Simulation summary

Within DFT (PBE), N incorporated on the C sublattice (NC) in Nb2C in P-3m1, No. 164 (substitution level 1/9) is found to have a density of electronic states g(E) within roughly 0.4 eV on either side of the Fermi level of 0.472 states/eV per atom.
Within r2SCAN+rVV10, Cu incorporated on the Zn sublattice (CuZn) in Mg3Zn2CdO6 in P31m, No. 157 (substitution level 1/6) is found to have a total magnetic moment per cell of 1 μ_B and a highest spin magnetic moment among all atomic sites of 0.634 μ_B.
Within DFT (PBE), Fe substituting for Al in TiCo2Al in P4/mmm (25% Fe) (remark: doubtful) is found to have a density of electronic states g(E) within roughly 0.4 eV on either side of the Fermi level of 0.674 states/eV per atom and a spin polarization near EF of 10.54 %.
Within PBE+D3(BJ), Ta3ReS4Te4 in Pm (remark: doubtful) is found to have a density of electronic states g(E) within roughly 0.4 eV on either side of the Fermi level of 0.417 states/eV per atom.
Within DFT (PBEsol), P incorporated on the Se sublattice (PSe) (site 2 of 2) in SnGe4Se2Te3 in Cm, No. 8 (substitution level 1/6) (remark: doubtful) is found to have a substitution energy of 0.72 eV.
Within optB88-vdW, the (11-20) surface of Si2CGe in P3m1 (7.0 Å film) is found to have an electron affinity χ of 4.42 eV.
Fe2PtPd in P4/mmm, No. 123 was studied in DFT (PBE) (remark: without LO-TO splitting), where its highest Γ-point phonon frequency equals 246 cm-1.
Within DFT (PBEsol), MnTe in Cmcm, No. 63 is found to have a unit-cell edge length a of 3.924 Å, a unit-cell parameter b of 7.351 Å and a c lattice constant of 5.881 Å.
VRh2Sn(100) in I4/mmm, No. 139 (4.0 Å slab) was studied in DFT (PBEsol), where its mean distance to the closest neighbouring atom equals 2.580 Å, its separation of the film's two opposite outermost atomic planes equals 3.070 Å and its minimum interatomic distance equals 2.514 Å.
The (001) surface of SeS in P4/mmm (8.2 Å film) was studied in r2SCAN meta-GGA, where its density of electronic states g(E) within roughly 0.2 eV on either side of the Fermi level equals 0.527 states/eV per atom.
A sheet of MoSeTe was studied in r2SCAN meta-GGA (remark: doubtful), where its density of electronic states g(E) within roughly 0.4 eV on either side of the Fermi level equals 0.247 states/eV per atom.
P incorporated on the Si sublattice (PSi) (site 2 of 3) in GeSi3 in Pmm2, No. 25 (in-plane biaxial strain of +1%, (100) orientation (pseudocubic {110}), 1-in-24 substitution) was studied in DFT (PBEsol) (remark: doubtful), where its substitution energy equals 0.28 eV.
Sn2GeSeTe2(11-20) in P3m1, No. 156 (6.4 Å slab) was studied in optB86b-vdW (remark: doubtful: it includes the strain energy of another functional's geometry), where its surface formation energy equals 0.51 J m⁻².
The (11-20) surface of wurtzite MgTe in P63mc (13.8 Å film) was studied in PBE+D3(BJ), where its electron affinity χ equals 3.19 eV.
Within DFT (PBE), the (10-10) surface of hexagonal Pd2Ge in P-62m (17.4 Å film) is found to have a calculated electronic band gap of 0.00 eV.
KInS2(11-20) in R-3m, No. 166 (3.9 Å slab) was studied in DFT (PBE), where its calculated electronic band gap equals 2.61 eV.